DFT results

SbI3Br2Cl6 (P-1) / r2SCAN + spin-orbit coupling / Eg (r2SCAN+SOC) 1.27 eV
beryllium oxide (BeO) (P4_2/mnm, #136) / r2SCAN + spin-orbit coupling / Eg (r2SCAN+SOC) 8.08 eV; vs lab value: BeO (P63mc): band gap = 10.6 eV
C24H36N10Ni (P-1, #2) / r2SCAN + spin-orbit coupling / Eg (r2SCAN+SOC) 2.04 eV
C3H13CaO11P (P21) / r2SCAN + spin-orbit coupling / Eg (r2SCAN+SOC) 5.44 eV